Crystal; Space group; Functional; Bulk modulus [GPa]
TiW6Fe; R-3m, no. 166; DFT-r2SCAN; 268